Simulation summary

Task: estimate the PBE+D3(BJ) result for P4Te3 (R-3m) (remark: doubtful).
Answer: density of states within about 0.2 eV of the Fermi energy 0.179 states/eV per atom